First-principles data

bare TiN(100) vs. amorphous SiO2 (4.1 OH nm⁻²), initial uptake of HfCl4 after the inhibitor butanal (100 Pa; a layer with a one-molecule gap in each cell wherever it stays), precursor at 10 Pa
functional: transition-state theory on r²SCAN+rVV10 (no better than guessing on published processes)
remark: this method missed its lab check on sticking probabilities; first steps on ideal surfaces, not a film's selectivity; one patch of a glass that a learned potential made; the slab has a lower form; this approach missed its lab check on selectivity; uptake on TiN(100) is rough
log10(rate on TiN(100) / rate on SiO2) at 150 °C: 0.0
log10(rate on TiN(100) / rate on SiO2) at 250 °C: -0.2